According to harmonic transition-state theory on rev-vdW-DF2, the reaction Mo(CH3)I3* + H* → MoI3* + CH4* on Mo(110) (remark: this method missed its lab check on barriers; the path may rise further; only an estimate, as no saddle converged) has a log10 of the forward rate constant in s⁻¹ (200 °C, per site at unit coverages) of 2.8, a log10 of the forward rate constant in s⁻¹ (300 °C, per site at unit coverages) of 4.7 and a log10 of the forward rate constant in s⁻¹ (400 °C, per site at unit coverages) of 6.1. According to harmonic transition-state theory on r2SCAN+rVV10//rev-vdW-DF2, the reaction Ni(PF3)4* → Ni(PF3)3* + PF3* on Al/Ni-terminated NiAl(110) precovered with 4.9 Al(CH3) per nm² (1.64 nm² cell) (remark: the same calculation in rev-vdW-DF2 missed its lab check on clean surfaces' barriers; only an estimate, as no saddle converged) has a log10 of the forward rate constant in s⁻¹ (200 °C) of 5.1, a log10 of the forward rate constant in s⁻¹ (300 °C) of 6.3, a log10 of the forward rate constant in s⁻¹ (400 °C) of 7.2 and a log10 of the backward rate constant in s⁻¹ (300 °C, per site at unit coverages) of -4.0. At the harmonic transition-state theory on RPBE//rev-vdW-DF2 level, C–H bond scission in adsorbed ethylcyclopentadienyl to give cyclo[C(CHCH₃)CHCHCHCH]* + H* on Rh(111) shows a log10 of the forward rate constant in s⁻¹ (200 °C) of 8.9, a log10 of the forward rate constant in s⁻¹ (300 °C) of 9.7, a log10 of the forward rate constant in s⁻¹ (400 °C) of 10.2 and a log10 of the backward rate constant in s⁻¹ (300 °C, per site at unit coverages) of 6.7. At the harmonic transition-state theory on r2SCAN+rVV10//rev-vdW-DF2 level, the reaction RuCp2* + H* → Ru(Cp)* + CpH* on Ru(10-11) (remark: the same calculation in rev-vdW-DF2 missed its lab check on barriers; the path may rise further; a lower path, on which other bonds change too, may exist; only an estimate, as no saddle converged) shows a log10 of the forward rate constant in s⁻¹ (200 °C, per site at unit coverages) of -3.7, a log10 of the forward rate constant in s⁻¹ (300 °C, per site at unit coverages) of -0.8, a log10 of the forward rate constant in s⁻¹ (400 °C, per site at unit coverages) of 1.2 and a log10 of the backward rate constant in s⁻¹ (300 °C, per site at unit coverages) of -22.0.